DFT results

Crystal  Symmetry  Functional  Result
LiHgNpO5  C2/c  r2SCAN shifted to the HSE06 gap + spin-orbit coupling  computed onset–gap separation (E_onset − E_gap) 0.05 eV; direct absorption edge (α = 10 μm⁻¹) 3.14 eV; 589 nm absorption coefficient due to k-conserving transitions 0.00 per μm; ideal solar cell efficiency η (thickness L = 0.5 μm, direct absorption) 15.0 %
Cd4BeTe5  I-4  r2SCAN shifted to the HSE06 gap + spin-orbit coupling  computed onset–gap separation (E_onset − E_gap) 0.13 eV; direct absorption edge (α = 10 μm⁻¹) 2.97 eV; 589 nm absorption coefficient due to k-conserving transitions 3.0 per μm; ideal solar cell efficiency η (thickness L = 0.5 μm, direct absorption) 24.7 %
Rb3Na(BO3)2  P-3m1  r2SCAN shifted to the HSE06 gap  computed onset–gap separation (E_onset − E_gap) 0.13 eV; direct absorption edge (α = 10 μm⁻¹) 2.05 eV; ideal solar cell efficiency η (thickness L = 0.5 μm, direct absorption) 19.0 %
K4ZnBi2  C2221  r2SCAN+rVV10 shifted to the HSE06 gap  computed onset–gap separation (E_onset − E_gap) 0.52 eV; direct absorption edge (α = 10 μm⁻¹) 1.97 eV; 589 nm absorption coefficient due to k-conserving transitions 17 per μm; ideal solar cell efficiency η (thickness L = 0.5 μm, direct absorption) 19.3 %
Rb2MgPu3O12  R-3m  r2SCAN shifted to the HSE06 gap  computed onset–gap separation (E_onset − E_gap) 0.03 eV; direct absorption edge (α = 10 μm⁻¹) 2.70 eV; 589 nm absorption coefficient due to k-conserving transitions 0.00 per μm; ideal solar cell efficiency η (thickness L = 0.5 μm, direct absorption) 8.3 %
RbPbAs  P63mc  r2SCAN+rVV10 shifted to the HSE06 gap  computed onset–gap separation (E_onset − E_gap) 0.20 eV; direct absorption edge (α = 10 μm⁻¹) 1.65 eV; 589 nm absorption coefficient due to k-conserving transitions 25 per μm; ideal solar cell efficiency η (thickness L = 0.5 μm, direct absorption) 18.2 %
C30H26N12S2  P-1  r2SCAN+rVV10 shifted to the HSE06 gap  computed onset–gap separation (E_onset − E_gap) 0.01 eV; direct absorption edge (α = 10 μm⁻¹) 3.51 eV; 589 nm absorption coefficient due to k-conserving transitions 1.0 per μm; ideal solar cell efficiency η (thickness L = 0.5 μm, direct absorption) 18.7 %
Na2Li2RhO4  C2/m  r2SCAN shifted to the HSE06 gap  computed onset–gap separation (E_onset − E_gap) 0.16 eV; direct absorption edge (α = 10 μm⁻¹) 1.76 eV; 589 nm absorption coefficient due to k-conserving transitions 18 per μm; ideal solar cell efficiency η (thickness L = 0.5 μm, direct absorption) 23.5 %